Simulation summary

r2SCAN+rVV10 predicts that a surface O atom (bonded to Ga, and to Hf of the adsorbate; 1.1 Å above the adsorbate-free surface's top heavy atom) beside reacted HfCl4 (split into Cl3Hf (on Ga and O) and Cl (on Ga)) on pristine β-Ga2O3(010) (surface coverage 0.73 nm⁻²) (remark: the surface is metastable, as it has a lower form; other products may be lower) has a r(O-Ga) of 1.79 Å and a substrate–adsorbate bond distance d(O–Hf) of 1.94 Å. r2SCAN+rVV10 gives a surface O atom (bonded to Ga, and to Si of the adsorbate; level with the adsorbate-free surface's top heavy atom) beside the adsorbed product of the step O-H* + Si2Cl6 → O-Si(SiCl3)Cl2* + HCl (SiCl3 = trichlorosilyl) on GaAs(110), with one OH on each top Ga and one H on each top As (coverage 0.74 per nm²) (remark: the surface is metastable, as it has a lower form; the product may have lower forms) a r(O-Ga) of 1.85 Å and a substrate–adsorbate bond distance d(O–Si) of 1.58 Å.